First-principles data

(100)-oriented Si substrate (2×1, every dimer atom bonded to one H) relative to an amorphous SiO2 substrate (4.1 OH/nm²), initial uptake of tricarbonyl(trimethylenemethane)ruthenium after the inhibitor trimethoxy(propyl)silane (100 Pa; a full layer wherever it stays), precursor at 10 Pa | transition-state theory on rev-vdW-DF2//r2SCAN+rVV10 (no better than guessing on published processes) (remark: this method missed its lab check on sticking probabilities; first steps on ideal surfaces, not a film's selectivity; one patch of a glass that a learned potential made; the limits are for a further step that takes 1 s or no time; the reference surface relaxed to a lower form; the slab has a lower form; this approach missed its lab check on selectivity; uptake on H-terminated Si is rough) | lower-limit uptake-rate ratio of hydrogen-passivated silicon to SiO2 at 250 °C (log10 scale) -6.9 | lower-limit uptake-rate ratio of hydrogen-passivated silicon to SiO2 at 350 °C (log10 scale) -6.5 | upper limit of the log10 uptake rate ratio, H-terminated Si vs. SiO2, at 250 °C -4.6 | upper limit of the log10 uptake rate ratio, H-terminated Si vs. SiO2, at 350 °C -1.4